Calculated properties

* Cu2ZnPbO4 in P-3m1: revTPSS (remark: doubtful: it includes the strain energy of another functional's geometry) ΔHf -0.6 eV/atom